Compound & Space group & Case & Method & Calculated energy band gap [eV] & experiment \\
\hline
LiF2H & R-3m & +1.5% biaxial strain in the (11-20) plane & HSEsol & 10.29 & - \\
triclinic HgSeTe$_4$Zn$_4$ & P1 & - & DFT-HSE06 & 1.59 & - \\
tetragonal AlCo$_3$Ti$_2$ & P4/mmm & (001) biaxial strain, ε = -2.25% & PBEsol+DMFT & 0.00 & - \\
hexagonal CTeV$_2$ & P6$_3$/mmc & - & HSE12s & 0.00 & - \\
BaAu2 & P6/mmm & on the lattice of BaGe2 & r2SCAN+SOC & 0.00 & - \\
hexagonal SbSc & P6$_3$/mmc & NiAs-type starting geometry & HISS & 0.00 & - \\
tetragonal Al$_3$Ir$_4$MgRh$_4$Zn$_4$ & P-42m & - & DFT-HSE06 & 0.00 & - \\
monoclinic MoTe$_6$V$_2$ & C2/m & - & DFT-r2SCAN & 0.00 & - \\
beta-O & - & - & HSEsol & 4.19 & - \\
hexagonal Ge$_2$Ni$_2$PdTi & P-6m2 & at the lattice parameters of PdCoNi$_2$Ge$_2$ & DFT-HSE06 & 0.00 & - \\
tetragonal PbSeSnTe & P4/nmm & +1.5% (001) biaxial strain, out-of-plane dimension fixed & TASK & 0.58 & - \\
VAu5Ag2 & I4/mmm & - & DFT-PBEsol & 0.00 & - \\
rhombohedral AuF$_6$V & R-3 & - & M05-2X & 5.09 & - \\
orthorhombic BaCoO$_2$ & Cmme & +1.5% (010) biaxial strain, out-of-plane dimension fixed & DFT-PBEsol & 0.00 & - \\
trigonal Ge$_2$Te$_3$ & P-31m & ε_[0001] = +0.5%, uniaxial & DFT-HSE06 & 0.00 & - \\
Ca2B2SiO7 & P-421m & +2% uniaxial strain along [100] & GW (G0W0@PBEsol) & 8.19 & - \\
monoclinic Br$_4$Si & C2/c & - & DD-r2SCANH & 7.38 & - \\
monoclinic CsI$_2$KO$_{12}$Ti$_2$ & C2 & +2.4% (001) biaxial strain, out-of-plane dimension fixed & GW (G0W0@PBE) & 4.16 & - \\
LiNbO3-type MgO$_3$Ti & R3c & (0001) biaxial strain, ε = +2% & DFT-r2SCAN & 3.86 & unstrained MgO3Ti (R-3): band gap = 3.7 eV (298 K) \\
Al6Te2Se3S & P3m1 & - & HSE06+D3(BJ) & 1.41 & - \\
InB4P3N2 & R3m & - & r2SCAN+rVV10 & 0.00 & - \\
monoclinic F$_8$HfSn$_2$ & C2/m & (001) biaxial strain, ε = +1.5% & DFT-HSE06 & 5.15 & - \\
tetragonal La$_4$O$_3$ & I4/mmm & - & DFT-HSE06 & 0.00 & - \\
tetragonal FeO$_4$Y$_2$ & I4/mmm & at a pressure of 6 GPa & DFT-r2SCAN & 0.00 & - \\